Simulation summary

[DFT (r2SCAN)] AuSi (space group C2/m, no. 12): interband ε2 (3 eV) = 21, interband ε2 (5 eV) = 8.0
[r²SCAN+rVV10] PtSbTe (space group Pmn21, no. 31): interband ε2 (3 eV) = 22, interband ε2 (5 eV) = 8.5
[DFT (r2SCAN)] Al3CuGe2Ti3 (space group P-62m, no. 189): interband ε2 (3 eV) = 17, interband ε2 (5 eV) = 14
[DFT (r2SCAN)] Ga2IrRhY (space group I-4m2, no. 119): interband ε2 (3 eV) = 9.2, interband ε2 (5 eV) = 8.1
[DFT (r2SCAN)] Dy2Ru3Ge5 (space group Ibam): interband ε2 (3 eV) = 15, interband ε2 (5 eV) = 12
[DFT (r2SCAN)] Ca2Ni2Ga (space group Immm): interband ε2 (0.5 eV) = 89, interband ε2 (0.75 eV) = 36, interband ε2 (1 eV) = 22, interband ε2 (1.25 eV) = 16, interband ε2 (1.5 eV) = 12, interband ε2 (2 eV) = 14
[DFT (r2SCAN)] Ca2AgZnN (space group P21/m): interband ε2 (3 eV) = 6.0, interband ε2 (5 eV) = 4.7
[DFT (r2SCAN)] Ca3Ge4Ir4 (space group Immm, no. 71): interband ε2 (0.5 eV) = 53, interband ε2 (0.75 eV) = 40, interband ε2 (1 eV) = 24, interband ε2 (1.25 eV) = 21, interband ε2 (1.5 eV) = 19, interband ε2 (2 eV) = 20
[DFT (r2SCAN)] Fr2In3 (space group I4/mmm, no. 139): interband ε2 (3 eV) = 10, interband ε2 (5 eV) = 2.8
[DFT (r2SCAN)] Zr2IrAu (space group P4/mmm): interband ε2 (3 eV) = 9.9, interband ε2 (5 eV) = 12
[DFT (r2SCAN)] Cu3IrY4 (space group Pmm2, no. 25): interband ε2 (3 eV) = 9.2, interband ε2 (5 eV) = 5.5
[DFT (r2SCAN)] Pd4Cu5Au (space group P4/mmm): interband ε2 (3 eV) = 9.6, interband ε2 (5 eV) = 5.4
[DFT (r2SCAN)] YMgIr (space group P-62m): interband ε2 (3 eV) = 14, interband ε2 (5 eV) = 6.6
[DFT (r2SCAN)] Ga3GeRhY (space group I4mm, no. 107): interband ε2 (0.5 eV) = 76, interband ε2 (0.75 eV) = 47, interband ε2 (1 eV) = 36, interband ε2 (1.25 eV) = 30, interband ε2 (1.5 eV) = 23, interband ε2 (2 eV) = 21
[DFT (r2SCAN)] Au6CaPd5 (space group Cmmm, no. 65): interband ε2 (0.5 eV) = 65, interband ε2 (0.75 eV) = 33, interband ε2 (1 eV) = 24, interband ε2 (1.25 eV) = 21, interband ε2 (1.5 eV) = 19, interband ε2 (2 eV) = 15
[DFT (r2SCAN)] CoFeV6 (space group P4/mmm, no. 123): interband ε2 (3 eV) = 21, interband ε2 (5 eV) = 10
[DFT (r2SCAN)] AuCaSn2 (space group Cmcm, no. 63): interband ε2 (3 eV) = 19, interband ε2 (5 eV) = 4.6
[r²SCAN+rVV10] Ba4BrI2P (space group P2/m, no. 10): interband ε2 (0.5 eV) = 18, interband ε2 (0.75 eV) = 8.8, interband ε2 (1 eV) = 3.1, interband ε2 (1.25 eV) = 1.7, interband ε2 (1.5 eV) = 1.1, interband ε2 (2 eV) = 0.60
[DFT (r2SCAN)] BaNi9P5 (space group P63/mmc): interband ε2 (0.5 eV) = 52, interband ε2 (0.75 eV) = 31, interband ε2 (1 eV) = 23, interband ε2 (1.25 eV) = 20, interband ε2 (1.5 eV) = 23, interband ε2 (2 eV) = 20
[DFT (r2SCAN)] Ca3Ga3PtSn2 (space group P-62m, no. 189): interband ε2 (3 eV) = 12, interband ε2 (5 eV) = 6.1
[DFT (r2SCAN)] Se4SiY5 (space group I4/m, no. 87): interband ε2 (0.5 eV) = 14, interband ε2 (0.75 eV) = 5.8, interband ε2 (1 eV) = 3.5, interband ε2 (1.25 eV) = 2.2, interband ε2 (1.5 eV) = 1.6, interband ε2 (2 eV) = 3.3
[DFT (r2SCAN)] As4Au3La2Pd (space group P-4m2, no. 115): interband ε2 (3 eV) = 12, interband ε2 (5 eV) = 7.5
[DFT (r2SCAN)] AgAuNb (space group P4/nmm, no. 129): interband ε2 (0.5 eV) = 73, interband ε2 (0.75 eV) = 58, interband ε2 (1 eV) = 62, interband ε2 (1.25 eV) = 44, interband ε2 (1.5 eV) = 30, interband ε2 (2 eV) = 23
[DFT (r2SCAN)] Pd6Ag5Sn (space group P2/m): interband ε2 (3 eV) = 8.8, interband ε2 (5 eV) = 4.7